DFT results

Formula  Symmetry  Case  Theory  Remark  Vacuum work function [eV]
SrCo2Sb2  I4/mmm  (101) surface, 4.0 Å film  DFT (r2SCAN)  -  4.48
tetragonal AlWTaTi  P4mm  (110) slab, 4.6 Å thick  DFT (r2SCAN)  -  4.92
MoGaO4  I41md  (110) surface, 4.6 Å film  DFT (PBEsol)  -  5.06
GaZn2Y  -  thin (10-10)-oriented layer, film thickness ~7 Å, plane indexed on the ordered lattice, Gd replacing the outermost Y atoms  DFT (PBEsol)  -  3.09
tetragonal Co3Ir2  I4/mmm  (110) slab, 7.5 Å thick  GAM  doubtful  4.81
ScIrGa  Pnma  (001) surface, 11.2 Å film  hybrid DFT (HSE06)  -  4.42
TiCo2Al2  -  (100) film, about 11 Å thick, with Cu for the outermost Al  DFT (PBEsol)  -  4.18
rhombohedral Mo5Ta2  R-3m  (10-11) slab, 3.8 Å thick  hybrid DFT (HSE06)  -  4.13
orthorhombic ZnZr3O  Cmcm  (110) slab, 6.5 Å thick  HSE03  -  3.44
monoclinic Pt3S4Te2  C2/m  (110) slab, 11.3 Å thick  mBEEF  -  5.28
rhombohedral Zn3AuMg4  R-3m  (10-10) slab, 5.3 Å thick  DFT (r2SCAN)  -  3.80
tetragonal BiLaBa  I4/mmm  (100) slab, 4.9 Å thick  r²SCAN+D4+SOC  -  2.55